Compound & Symmetry & Method & net magnetization [Bohr magnetons per atom] \\
\hline
BaCa2F7 & C2/m & r2SCAN meta-GGA & 0.10 \\
FeGe$_{2}$IrMg$_{2}$ & Ibam & r2SCAN meta-GGA & 0.00 \\
BaF$_{6}$MgV & P$\bar{3}$1c & r²SCAN+U & 0.33 \\
NaNp$_{2}$PdSe$_{4}$ & Cmcm & r2SCAN meta-GGA & 0.90 \\